Pd9AuBi2 (P4/mmm) was studied in DFT (r2SCAN), where its calculated band gap equals 0.00 eV.